r²SCAN run on TiRhPdGa [No. 119], Sn_Ga center, 1 in 8 finished: substitution energy E_sub = 0.78 eV
GGA-PBEsol run on Hf5NbN6 [P-6m2], C substituting for N (site 3 of 3), 1 in 24 finished: substitution energy E_sub = 1.37 eV
DFT-LDA run on Ca2Pd3Al4Ge [P-4m2], Y substituting for Ca, 1 in 8 (remark: doubtful: it includes the strain energy of another functional's geometry) finished: substitution energy E_sub = -0.48 eV
PET-OMat-S (machine-learned potential) run on TaW3S8 [Imm2], As substituting for S (site 4 of 4), 1 in 16 (remark: doubtful: it includes the strain energy of another functional's geometry) finished: substitution energy E_sub = 2.11 eV
PET-OMat-S (machine-learned potential) run on In5Al2Sb7 [No. 8], Sn_In center (site 1 of 5), 1 in 15 finished: substitution energy E_sub = 0.44 eV
PET-MAD-S 1.6 (machine-learned potential) run on Y4SnPTe2 [No. 10], I_Te center (site 1 of 2), 1 in 8 finished: substitution energy E_sub = 0.62 eV
MS0 run on BiAt [No. 12], Te_Bi center (5-fold site), 1 in 12 (remark: doubtful: it includes the strain energy of another functional's geometry) finished: substitution energy E_sub = 0.95 eV
r²SCAN run on ZrS [P4/nmm], Lu substituting for Zr, 1 in 16 finished: substitution energy E_sub = -0.69 eV